First-principles data

With transition-state theory on HSE06-D3(BJ)//r2SCAN+rVV10, we obtain for the reaction [C4H9S]* + HfCl4 → Cl* + [C4H9S]HfCl3 at a full inhibitor layer of butanethiol (bound by BuSH + OH* → C4H9S* + H2O; 5.2 per nm²) on a-InGaZnO4 with a surface OH coverage of 6.9 per nm² (10 Pa gas pressure, 1.16 nm² cell) (remark: not checked against measurements; from a constrained structure, not a true saddle; in the adsorbed product the ligand only bridges to the surface; one patch of a glass that a learned potential made; the separated products may be too high; the slab has a lower form; with estimated vibrations) a log10 of the net turnover frequency in s⁻¹ at 150 °C, neglecting competing reactions of 1.1, a log10 of the net turnover frequency in s⁻¹ at 250 °C, neglecting competing reactions of 0.5 and a log10 of the net turnover frequency in s⁻¹ at 350 °C, neglecting competing reactions of 0.1.

Calculations on the reaction Si3H8(g) + H* → SiH3* + Si2H6(g) (exchange with a surface group; the molecule's Si atom gives one of its own H atoms to the leaving group, and takes the surface's) at a surface Si atom at a step's edge on H-passivated Si(001)-(2×1) with nonrebonded SB step edges (surface cell area 4.73 nm²) with RPBE//r2SCAN+rVV10 (remark: not checked against measurements) yield a ΔE_ads before reaction (negative if bound) of 0.37 eV, a reaction energy with both reactants and products at infinite separation of 0.25 eV, an energy change from separated reactants to products still adsorbed on the surface of 0.43 eV and a desorption energy of the gaseous product of -0.19 eV.

Calculations on the aqueous oxidation of the Ge-H bond of GeH(GeH3)2-H (a cluster model of germanium) by H2O2 with H3O⁺ (3 additional explicit water molecules, 1 M preassociated etchant, single-step oxidation) with r2SCAN-D4/SMD//B3LYP-D4 (remark: this method missed its lab check) yield a reactant-complex free energy at 25 °C, referenced to the free reactants of 20.3 kJ mol⁻¹, a Gibbs energy of the transition state relative to the separated reactants (Ge-O forms, H-O forms, Ge-H breaks, O-O breaks and H transfer, 25 °C) of 71.0 kJ/mol and a ΔG of the product complex vs. separated reactants (25 °C) of -351.2 kJ mol⁻¹.

With rev-vdW-DF2//r2SCAN+rVV10, we obtain for Si(OEt)4 adsorbed on dried amorphous SiO2, with strained, exposed Si and 1.4 free OH per nm² (adsorbed as the whole molecule, 0.69 per square nanometre) (remark: the same calculation in r2SCAN+rVV10 missed its lab check; one small patch, and a learned potential made the glass; the surface is metastable, as it has a lower form; at best metastable, as a reacted form is lower in r2SCAN+rVV10) an adsorption energy, negative when adsorption is favourable of -1.73 eV.